CaNbO3(OH) [No. 4] was studied in r2SCAN, where its formation energy equals -2.7 eV/atom.
corundum-type Mg4Ta2O9 [No. 165] was studied in G0W0@r2SCAN, before the exciton, where its calculated band gap by G0W0, before the exciton equals 6.95 eV.
YGe3 [No. 63] was studied in PBEsol, where its logarithmic mean energy of the phonons that couple equals 13.5 meV, its London penetration depth without defects equals 47 nm, its coherence length without defects equals 411 nm, its spread of the superconducting gap over the Fermi surface equals 81 % and its product of λ and the phonons' mean square energy equals 138 meV².
Within r2SCAN+D4, GaPBr4Cl4 [No. 115] is found to have a density of 3.12 g/cm³ and an energy above competing phases of -1 meV/atom.